First-principles data

(10-14)-oriented MnCl2 surface, reaction Mn(hfac)* + Cl* + Hhfac(g) → Mn(hfac)2* + HCl(g) at a top Mn atom (originally bonded to 5 Cl), 1.58 nm² surface cell by ωB97M-V//r2SCAN+rVV10 (remark: not checked against measurements) -> ligand uptake energy (negative = exothermic) -0.04 eV
isolated neutral Rh–Pb atom pair, lowest-lying state found, unrestricted orbitals by scalar-relativistic r2SCAN -> expectation value of S² at a separation of 0.9 Å 0.76, expectation value of S² at a separation of 1 Å 3.76, expectation value of S² at a separation of 1.1 Å 3.76, expectation value of S² at a separation of 1.2 Å 3.76, expectation value of S² at a separation of 1.3 Å 3.76, expectation value of S² at a separation of 1.4 Å 0.80
bare Mo(110) surface, reaction [CHO2]* + Mo(CO)6 → [CHO2]Mo(CO)5* + CO at a full inhibitor layer of HCOOH (bound by HCOOH → CHO2* + ½ H2; 7.2 per nm²), lateral cell area 1.54 nm², under 10 Pa of gas by transition-state theory on optB88-vdW//r2SCAN+rVV10 (remark: not checked against measurements; with estimated vibrations) -> base-10 logarithm of the per-site net rate in s⁻¹ at 150 °C, assuming no competing reactions -16.3, base-10 logarithm of the per-site net rate in s⁻¹ at 250 °C, assuming no competing reactions -13.9, base-10 logarithm of the per-site net rate in s⁻¹ at 350 °C, assuming no competing reactions -12.2
CH3CH2C adsorbed on the N/Ti-terminated TiN(100) surface by rev-vdW-DF2 -> shortest adsorbate-to-substrate C–N bond distance 1.41 Å, shortest adsorbate-to-substrate C–Ti bond distance 2.16 Å, d_max(C-C) within the adsorbate 1.54 Å, longest C–H bond in the adsorbed species 1.11 Å
fcc Ir (space group Fm-3m), In migration by the vacancy mechanism, path: the lowest for long-range travel, on Ir's site, paired with a vacancy of Ir by RPBE (remark: the same calculation in PBEsol missed its lab check) -> ΔP_min, lowest principal value of the transition-state elastic dipole tensor less the orientational average of the ground-state one (P > 0 for expansion) -2.6 eV, ΔP2 (ΔP1 ≤ ΔP2 ≤ ΔP3), principal values of the saddle-point elastic dipole minus the orientation-averaged ground-state dipole, positive = expansive 6.0 eV, maximum eigenvalue of the elastic dipole difference P_saddle − ⟨Pgs⟩, with ⟨ ⟩ the average over orientations (positive = expansive) 19.2 eV
4-layer stack of InSe in AbbA BccB CbbC BccB stacking, anion positions in capital letters, lowest atomic plane first by rev-vdW-DF2 (remark: not checked against measurements) -> interlayer distance between the facing atomic planes of layers 1 and 2 from the bottom 3.007 Å, interlayer distance between the facing atomic planes of layers 2 and 3 from the bottom 3.073 Å, interlayer distance between the facing atomic planes of layers 3 and 4 from the bottom 3.078 Å
clean α-Al2O3(0001) surface, band of the antisymmetric Al-O stretch of O bonded to three Al and Hf (mixed with the skeletal bend at Al bonded to six O; one mode per cell) at the reacting site after the step HfCl4 → HfCl3* + Cl*, cell area 1.4 nm² by DFT-PBEsol (remark: such values missed their lab check in r2SCAN+rVV10; the product may have lower forms) -> harmonic frequency 778 cm-1
OH-terminated amorphous TiO2 (4.1 OH nm⁻²), reaction C2H5O* + H2 → EtOH + H* at a full inhibitor layer of ethanol (bound by EtOH + OH* → C2H5O* + H2O; 4.1 per nm²), lateral cell area 1.46 nm², under 10 Pa of gas by transition-state theory on ωB97M-V//r2SCAN+rVV10 (remark: r2SCAN+rVV10 missed its lab check on layers' densities and losses; one patch of a glass that a learned potential made; the loss may only thin the layer) -> base-10 logarithm of the per-site net rate in s⁻¹ at 150 °C, assuming no competing reactions -14.5, base-10 logarithm of the per-site net rate in s⁻¹ at 250 °C, assuming no competing reactions -11.3, base-10 logarithm of the per-site net rate in s⁻¹ at 350 °C, assuming no competing reactions -9.1, base-10 logarithm of the per-site net rate in s⁻¹ at 450 °C, assuming no competing reactions -7.5